Calculations on a surface Hf atom (bonded to 6 O, and to Br of the adsorbate; 1.9 Å below the adsorbate-free surface's top heavy atom) beside intact adsorbed Br2 on hydroxylated monoclinic HfO2(-111) surface (2.3 terminal OH/nm², 2.3 bridging OH/nm²) (surface coverage 0.76 nm⁻²) with r²SCAN on r²SCAN+rVV10 geometries yield a Bader charge of Hf (ground state) of 2.63 e and a Bader charge of Hf (with the core hole, counting its charge) of 2.75 e. Calculations on an additional hafnium atom in the amorphous Cu50Ta50 matrix (initially placed in the largest voids and relaxed, averaged over sites) with r2SCAN meta-GGA (remark: a learned potential made the glass) yield a Bader charge of Hf (at rest) of 1.23 e, a Bader volume of Hf (at rest) of 14.2 Å³, a magnetic moment of Hf (at rest) of 0 μB and a distance from Hf to its nearest atom (at rest) of 2.52 Å. With r2SCAN meta-GGA, we obtain for La at the Hf position paired with Y at the Zr position in HfO4Zr in No. 7 (polar o-phase, (001) planes stacked Hf/Zr/Hf/Zr, q = 0) a Bader charge of Hf (one atom 3.0 Å from the defect's centre) of 2.62 e, a Bader charge of O (mean over 2 atoms 3.2 Å from the defect's centre) of -1.35 e, a Bader charge of O (one atom 3.3 Å from the defect's centre) of -0.74 e, a Bader charge of O (one atom 3.5 Å from the defect's centre) of -1.33 e, a Bader charge of O (one atom 3.9 Å from the defect's centre) of -1.34 e and a Bader charge of O (mean over 2 atoms 4.0 Å from the defect's centre) of -1.35 e. Calculations on a Hf atom (in C9H24HfN3; bonded to 3 N, and to 2 O of the surface) of the adsorbed product of the step O-H* + Hf(NEtMe)4 → O-Hf(NEtMe)3* + HNEtMe on hydroxylated (0001) surface of hexagonal La2O3 with 10.0 OH groups per nm² (surface coverage 0.83 nm⁻²) with r²SCAN on r²SCAN+rVV10 geometries (remark: one of several forms of this termination; the surface is metastable, as it has a lower form; the product may have lower forms) yield a Bader charge of Hf (ground state) of 2.44 e. Calculations on a Hf atom (in Cl3Hf; bonded to 3 Cl, and to 3 O of the surface) of reacted HfCl4 (split into Cl3Hf (on O and Y) and Cl (on Y)) on bixbyite Y2O3 exposing an adsorbate-free (111) plane (surface coverage 0.52 nm⁻²) with r²SCAN on r²SCAN+rVV10 geometries (remark: other products may be lower) yield a Bader charge of Hf (ground state) of 2.47 e, a Bader charge of Hf (with the core hole, counting its charge) of 2.53 e and an adsorbate's gain of Bader electrons with the core hole (which overstates the charge transfer) of 0.54. With r2SCAN meta-GGA, we obtain for a Hf atom (bonded to 6 O at 2.03 to 2.29 Å and 1 Al at 3.33 Å; 4.0 Å from the defect's centre; 2.8 Å into the amorphous HfO2 from the electrode's outer plane) at C on O's site (0.4 Å outside the electrode's outer plane) in a stack of Ti3AlC(001)/a-HfO2/Ti3AlC(001) stack (remark: one small model of the interface; includes a wider rearrangement of the stack; atoms move off their sites; the stack's own moments are left out) a Bader charge of Hf (ground state) of 2.49 e and a gain of electrons on the atom with a core hole (in the bands within about 1 eV of the Fermi level) of 0.56. With r2SCAN meta-GGA, we obtain for an additional hafnium atom in the amorphous Si3N4 matrix (q = 0, cell-to-cell mean) (remark: a learned potential made the glass; the guest binds to a flaw of the glass in some cells) a Bader charge of Hf (at the start of migration) of 2.30 e, a net spin moment (at the start of migration) of 0.0 μB, a distance from Hf to its nearest atom (at the start of migration) of 2.03 Å and a strain energy of the glass (at the start of migration) of 9.36 eV. Calculations on a Hf atom (bonded to 4 N, and to Cu of the surface) of intact adsorbed Hf(NEtMe)4 on bare Cu(111) (coverage 0.67 per nm²) with r²SCAN on r²SCAN+rVV10 geometries yield a Bader charge of Hf (ground state) of 2.28 e, a Bader charge of Hf (with the core hole, counting its charge) of 2.18 e and an adsorbate's gain of Bader electrons with the core hole (which overstates the charge transfer) of 0.68. Calculations on an interstitial Hf atom in amorphous hydrogenated silicon nitride, a-SiN:H, containing 20 at.% H (defect charge +2, energetically preferred site of each cell, arithmetic mean over cells) with r2SCAN meta-GGA (remark: the glass is a bond-switching model) yield a Bader charge of Hf of 2.45 e and a net spin moment of 0.0 μB. With r2SCAN meta-GGA, we obtain for P at the Si position paired with Y at the Hf position in HfO4Si in No. 141 (defect charge of 0) a Bader charge of Hf (one atom 4.5 Å from the defect's centre) of 2.73 e and a Bader charge of O (mean over 2 atoms 4.5 Å from the defect's centre) of -1.48 e.